DFT results

barium zincate (space group P3_121)
functional: PBEsol
formation energy: -2.10 eV atom⁻¹

CaPtH4 (space group Immm)
functional: HSE06
formation energy: -0.56 eV atom⁻¹

PdPtNiTe6 (space group P312)
functional: PBEsol
remark: doubtful: two programs disagree under PBEsol
formation energy: -0.30 eV atom⁻¹

KRbU2O6 (space group Fm-3m)
functional: PBEsol
formation energy: -2.87 eV atom⁻¹

SrCuO6I (space group P312)
functional: PBEsol
formation energy: -1.14 eV atom⁻¹

BaGa (space group P6_3/mmc)
functional: PBEsol
formation energy: -0.32 eV atom⁻¹

Al4GaSb3Se3 (space group Pmm2)
functional: r²SCAN
formation energy: -0.55 eV atom⁻¹

Fe3Al5 (space group P4/mmm)
functional: HSE06
remark: doubtful: it includes the strain energy of another functional's geometry
formation energy: 0.01 eV atom⁻¹